Simulation summary

crystal & symmetry & case & functional & remark & result & measured \\
\hline
NbSSe & - & sheet, on the lattice of MoSSe & DFT-LDA & - & density of states within about 0.2 eV of the Fermi level 0.970 states/eV per atom & - \\
simple cubic elemental antimony & - & - & LDA+SOC & doubtful & density of states within about 0.2 eV of the Fermi level 0.496 states/eV per atom & - \\
W$_{2}$IrPt & Pmm2 & -1.5% biaxial strain in the (100) plane & WC & - & density of states within about 0.2 eV of the Fermi level 0.504 states/eV per atom; mean Fermi velocity 5.031 10⁵ m/s & - \\
TaWSe$_{4}$ & P$\bar{6}$m2 & - & SCAN & - & density of states within about 0.2 eV of the Fermi level 0.415 states/eV per atom & - \\
WTiO$_{4}$ & Cmmm & - & DFT (PBEsol) & - & density of states within about 0.2 eV of the Fermi level 0.619 states/eV per atom & - \\
MoRe$_{3}$ & P$\bar{6}$m2 & - & SCAN & - & density of states within about 0.2 eV of the Fermi level 0.943 states/eV per atom; mean Fermi velocity 4.274 10⁵ m/s & - \\
Hg$_{4}$Sb & R$\bar{3}$m & at 4.5 GPa & DFT (PBEsol) & - & density of states within about 0.2 eV of the Fermi level 0.358 states/eV per atom & - \\
CoFe & Pm-3m & - & r2SCAN meta-GGA & - & density of states within about 0.2 eV of the Fermi level 0.396 states/eV per atom; mean Fermi velocity 5.383 10⁵ m/s; spin polarisation near the Fermi level -32.29 %; largest spin moment on one atom 2.994 μB & ordered moment = 3 μB (B2, for Fe, ordered alloy, approximate value, polarised neutron diffraction) \\
NbMoRu$_{2}$ & P4/mmm & +1.5% biaxial strain in the (100) plane & DFT (PBE) & - & density of states within about 0.2 eV of the Fermi level 1.138 states/eV per atom & - \\
CuSnO$_{2}$ & P4mm & at 2 GPa & r²SCAN+rVV10 & - & density of states within about 0.2 eV of the Fermi level 0.382 states/eV per atom; mean Fermi velocity 3.908 10⁵ m/s & - \\
HfSnSe4 & - & sheet & optB86b-vdW & - & density of states within about 0.2 eV of the Fermi level 0.205 states/eV per atom & - \\
BaAlPb & P$\bar{6}$m2 & - & r2SCAN meta-GGA & - & density of states within about 0.2 eV of the Fermi level 0.495 states/eV per atom; mean Fermi velocity 5.770 10⁵ m/s; shear modulus (Hill average) 24.50 GPa; Young's modulus (Hill average) 59.52 GPa; elastic constant C11 74.23 GPa; elastic constant C12 25.58 GPa & - \\